## a-InGaZnO (In:Ga:Zn = 4:2:3), O atom (neighbours Ga at 1.89 Å (which has 4 O), Zn at 1.97 Å (4 O), In at 2.13 Å (5 O), In at 2.21 Å (5 O); 2.91 Å from the defect) at an O vacancy (charge +2; the missing O was bonded to 1 In, 1 Ga and 2 Zn; nearest metals Zn at 2.1 Å, In at 2.5 Å, Ga at 2.6 Å, Zn at 2.7 Å and Zn at 3.5 Å), convolved with a 1 eV broadening function, energies calibrated on the observed peak of ZnO
LAK with a full core hole on r2SCAN geometries results
remark: such values missed their lab check; a learned potential made the glass; includes a lasting rearrangement of the glass
oxygen K-edge photoabsorption onset (defined by σ reaching 0.25 Mb): 532.62 eV
centroid energy of the O K-edge absorption spectrum between 528 and 548 eV: 538.43 eV
energy of the sole O K-edge XANES peak: 535.2 eV

## one HF molecule on free-standing monolayer h-BN with a triangular 16-atom hole (ten B and six N) whose 12 rim atoms are replaced by O, relaxed defect asymmetric between its two sides, one designated the upper
r2SCAN+rVV10 results
remark: r2SCAN+rVV10 missed its lab check on the few such cases measured; only a gas that has settled in a well meets a barrier
ΔE_TS for permeation (vs. free gas): -0.288 eV

## the aqueous cleavage of the Ti-O bond of Ti(OSiH3)2(OH)-OSiH3 (a cluster model of a silicate of Ti) by OH⁻, 3 further explicit waters, etchant at 1 mol/L, hydrolysis
PBE0-D3(BJ)/SMD//B3LYP-D4 results
remark: this method missed its lab check; includes the metal's uptake of water; the metal may hold too few waters; forms with a further bridge, which can be much lower, were left out
free energy of the pre-reaction complex with respect to the isolated reactants at 25 °C: -20.3 kJ/mol
ΔG‡ (Ti–O cleavage, 25 °C, vs. separated reactants): 6.6 kJ/mol
Gibbs free energy change from the separated reactants to the product complex at 25 °C: -15.6 kJ/mol

## the reaction IrCl(CO)3* → Ir(CO)3* + Cl* on Si-terminated IrSi(011) (axes b < a < c) precovered with 7.6 Si per nm², 1.57 nm² cell
rev-vdW-DF2 results
remark: this method missed its lab check on clean surfaces' barriers; no saddle, as the path falls straight to the products; the top lies below the separated reactants or products
maximum energy along the proposed reaction path, relative to the gas-phase reactant: -2.97 eV

## hydroxylated m-HfO2 (001) facet with 7.6 bridging OH groups per nm², ordered monolayer of the aminosilane C12H29NSi (O-H* + R-SiMe2(NMe2) → O-SiMe2R* + HNMe2, R = octyl), Γ = 2.53 molecules nm⁻², 2/cell
rev-vdW-DF2 results
remark: this kind of calculation missed its lab check; such changes were mostly too negative
change in work function after coating, taken as the vacuum-level step with band bending neglected: -0.37 eV

## Si–O bond cleavage in the silicon oxynitride cluster model Si(NH2)3-OSiH3 by H2F3⁻ in aqueous solution, with 3 extra explicit water molecules and 1 M etchant, via an associative route
ωB97M-V/SMD//B3LYP-D4 results
remark: this method missed its lab check; probably overstates the barrier, as another protonated group would leave first
gas-phase electronic component of the free-energy barrier at 25 °C: 24.3 kJ/mol
continuum solvation term of the activation Gibbs energy ΔG‡ at 25 °C: 74.9 kJ/mol
zero-point component ΔE_ZPE of the Gibbs activation energy at 25 °C: -13.7 kJ/mol
thermal enthalpy contribution to ΔG‡ at 25 °C: 0.6 kJ/mol
−TΔS‡ at 25 °C: -1.6 kJ/mol

## an O vacancy with added 2 H near the interface of orthorhombic HfO2(100) on amorphous SiO2, 0.7 Å into the orthorhombic HfO2 from interface 1
TASK results
remark: one site in one model; a metastable level in HSE06; the same calculation in HSE06 missed its lab check
CTL (+2/+1) relative to the o-HfO2 VBM: 4.47 eV
CTL (+1/0) relative to the o-HfO2 VBM: 3.34 eV

## amorphous In-Zn-O with In:Zn = 1:1, O atom (neighbours Zn at 1.90 Å (which has 4 O), Zn at 1.91 Å (4 O), Zn at 1.94 Å (4 O), Zn at 2.36 Å (5 O)), quenched sample no. 5, free of defects, convolved with a 1 eV broadening function, energies calibrated on the observed peak of ZnO
r2SCAN with half a core hole results
remark: not checked against measurements; a learned potential made the glass
O K-edge XANES peak height (absolute cross section, peak 1 of 4): 1.20 Mb
O K-edge absorption cross section at the 2nd of 4 peaks: 0.86 Mb
absolute height of the 3rd of 4 oxygen K-edge absorption peaks: 0.66 Mb
photoabsorption cross-section σ at O K-edge peak 4 of 4: 0.57 Mb